Simulation summary

r²SCAN+rVV10 predicts that the reaction Mo(CO)6 → Mo(CO)5* + CO at a full inhibitor layer of 2,2,6,6-tetramethyl-3,5-heptanedione (enol) (bound by Hthd + OH* → C11H19O2* + H2O; 1.4 per nm²) on amorphous SiO2 with 4.1 OH per nm² (1.45 nm² cell) (remark: not checked against measurements; an unconfirmed saddle; one patch of a glass that a learned potential made; the reference layer relaxed to a lower form; the slab has a lower form) has a transition-state energy relative to the separated reactants of 1.19 eV, an ETS − EIS, with the adsorbed state as initial state (IS) of 1.74 eV and a transition-state energy difference between the inhibited and uninhibited surfaces (inhibited − uninhibited, each at its best site) of 0.82 eV.